Simulation summary

[r2SCAN+rVV10//rev-vdW-DF2] the reaction Si2H6* → SiH3SiH2* + H* on Si-terminated Mo3Si(110) precovered with 8.9 Cl per nm², 1.35 nm² cell (remark: not checked against measurements; an adsorbed state may be short-lived; the layer rearranges into a higher form than its reference, and a lower one may exist): ΔE_r (each adsorbed species calculated separately) = 0.51 eV
[RPBE on rescaled r2SCAN geometries] CNb (Fm-3m, No. 225), interstitial chlorine, lowest-energy site, Cl referenced to gas-phase Cl2 (remark: not checked against measurements; the defect's cell may have distorted, which slightly raises its energy; the small cell strains the interstitial, raising its energy): solution energy without ZPE correction = 6.98 eV, ZPE-corrected solution energy (ZPE from r2SCAN) = 7.02 eV
[HSE06-D3(BJ)//r2SCAN+rVV10] α-quartz SiO2(0001) with 9.7 geminal silanols per nm², etch step (*O)2SiF2 + HCl(g) + NH3(g) → (*O)SiClF2 + *OH + NH3(g) (HCl breaking the Si-O back bond, with NH3 as the proton's relay), 1.44 nm² cell (remark: not checked against measurements; a proton is already shared or passed in the adsorbed state): combined adsorption energy E_ads of both molecules in the pre-reaction complex (negative if favourable) = -1.54 eV
[transition-state theory with Eckart tunneling on PBE0-D3(BJ)//ωB97X-D3(BJ)] gas-phase reaction TaHF4 + H2 → TaH2F3 + HF (remark: the same calculation in ωB97M-V missed its lab check on rates): log₁₀ of the rate coefficient in cm³ molecule⁻¹ s⁻¹ at 100 °C in the high-pressure limit = -33.3, log₁₀ of the rate coefficient in cm³ molecule⁻¹ s⁻¹ at 200 °C in the high-pressure limit = -28.7, log₁₀ of the rate coefficient in cm³ molecule⁻¹ s⁻¹ at 300 °C in the high-pressure limit = -25.8, log₁₀ of the rate coefficient in cm³ molecule⁻¹ s⁻¹ at 400 °C in the high-pressure limit = -23.7
[HSE06 (partly with r2SCAN force constants) + T-matrix and Boltzmann transport] zinc-blende AlP (F-43m), interstitial Mg, charge +2, no free-carrier scattering, 1e20 defects/cm³ (remark: the same calculation in r2SCAN missed its lab check on dopants that give free carriers; the defect's scattering is probably a little low): mean phonon-defect scattering rate at 1 THz (force-constant perturbation only) = 0.034 ns⁻¹, mean phonon-defect scattering rate at 1.5 THz (force-constant perturbation only) = 0.22 ns⁻¹, mean phonon-defect scattering rate at 2 THz (force-constant perturbation only) = 0.90 ns⁻¹, mean phonon-defect scattering rate at 3 THz (force-constant perturbation only) = 9.3 ns⁻¹, mean phonon-defect scattering rate at 4 THz (force-constant perturbation only) = 62 ns⁻¹, mean phonon-defect scattering rate at 6 THz (force-constant perturbation only) = 150 ns⁻¹
[r2SCAN] OsAl (Pm-3m), Ca on Al's site: net Bader charge of calcium = 1.13 e, Ca magnetic moment = 0 Bohr magnetons, relaxation volume = 10.1 Å3, minimum Ca-Os distance = 2.72 Å, minimum Ca-Al distance = 2.99 Å
[HSE06 on r2SCAN geometries] amorphous In-Ga-Zn-O (In:Ga:Zn = 5:1:3), O atom (bonded to 4 In; 3.27 Å from the defect) at interstitial H (charge -1; as H on metal; nearest metals Zn at 1.7 Å, Zn at 1.9 Å, In at 2.3 Å, Ga at 2.4 Å and Zn at 3.1 Å) (remark: such values missed their lab check; a learned potential made the glass; usually not the lowest form at this charge): NQCC C_Q for ¹⁷O = 2.52 MHz
[r2SCAN] orthorhombic antipolar HfO2 (space group No. 61, Pbca) containing scandium on 6.25% of its cation sites and charge-balancing oxygen vacancies on 1.56% of its O sites, in-plane cell vectors of the polar phase's (001) plane scaled by +2% biaxial strain, own orientation of lowest energy, one special quasi-random Hf30Sc2O63 cell (remark: not checked against measurements): energy difference from the polar Pca2_1 film, E − E_film(Pca2_1) = -20.4 meV per formula unit
[LAK on r2SCAN geometries] amorphous In-Ga-Zn oxide (In:Ga:Zn = 10:1:1), O atom (bonded to 4 In; 3.28 Å from the defect) at an O vacancy with one H 2.5 Å away (charge -1; as H on metal; the missing O was bonded to 2 In and 1 Ga; the metals nearest to the vacant site are In at 1.4 Å, Ga at 1.6 Å, In at 2.2 Å, In at 3.2 Å and In at 3.5 Å) (remark: such values missed their lab check; a learned potential made the glass; metals trap two of the electrons, and in HSE06 such forms are almost never as stable as charge +1): NQCC C_Q for ¹⁷O = 0.75 MHz
[DD-r2SCAN] CaF2 (Fm-3m, No. 225), lanthanum replacing calcium adjacent to a vacancy on the fluorine sublattice, global-minimum configuration found for each charge state (remark: not checked against measurements): minimum principal component of the elastic dipole tensor for q = 0 (positive = expansive) = 7.8 eV, P_2 (q = 0), elastic dipole tensor eigenvalue with P_1 ≤ P_2 ≤ P_3 (positive for expansion) = 7.8 eV, highest principal component of the elastic dipole tensor, P_max (charge state 0, positive for expansion of the host) = 8.7 eV
[r2SCAN] amorphous In-Ga mixed oxide with a molar In-to-Ga ratio of 1:1, 108 O atoms, quenched sample no. 5, free of defects (remark: not checked against measurements; a learned potential made the glass): average initial-state O 1s binding energy shift of the 25 atoms bonded to 1 In and 2 Ga, relative to the average over all O atoms = 0.10 eV, average initial-state O 1s binding energy shift of the 4 atoms bonded to 1 In and 3 Ga, relative to the average over all O atoms = 0.24 eV
[transition-state theory on RPBE//r2SCAN+rVV10] otherwise hydrogen-terminated Si(110) surface, reaction F* + H* → HF(g) (recombinative desorption) at two top atoms that face each other across a trough (Si-F and Ge-H), in-plane supercell area 1.25 nm² (remark: r2SCAN+rVV10 missed its lab check on barriers; the saddle may be that of another motion): log10 of the rate constant in s⁻¹ at 400 °C = -5.8, log10 of the rate constant in s⁻¹ at 600 °C = -1.3, log10 of the rate constant in s⁻¹ at 800 °C = 1.6, log10 of the rate constant in s⁻¹ at 1000 °C = 3.5
[rev-vdW-DF2] CHOH on Mo(321) with 7.2 preadsorbed Cl atoms per nm², slab cell with a surface area of 1.11 nm²: Bader charge on the adsorbate (net) = -0.67 e, ΔWF on adsorption = -0.12 eV, highest harmonic vibrational frequency of the adsorbate = 3507 cm^-1
[ωB97M-V//ωB97X-D3(BJ)] gaseous SbH(NEtMe)2, name: bis(ethylmethylamido)hydridoantimony: cation relaxation energy (E_relaxed − E_neutral geometry) = -0.48 eV
[PBEsol on rescaled r2SCAN geometries] Si (Fd-3m, No. 227), cleavage along a (111) plane decorated with Ni interstitials, Ni areal density 1.95 nm⁻², i.e. 1 per 4 in-plane primitive cells, uncharged cell, interlayer spacing 2.36 Å at the cut (remark: not checked against measurements): change in rigid work of separation per Ni atom relative to the pure crystal = 0.59 eV, maximum traction under rigid separation (estimated at the r2SCAN peak-traction opening) = 20.1 GPa, peak traction change Δσ_max/σ_max,0 relative to the pure crystal (estimated at the r²SCAN peak opening) = -6.0 %
[RPBE//r2SCAN+rVV10] ZrN (100) surface, bare before adsorption, with 9.5 × 10¹⁴ Cl atoms/cm² adsorbed, reaction Cl(g) → Cl(surface), 0.84 nm² slab cell (remark: not checked against measurements): average reaction energy from zero to this coverage = -3.46 eV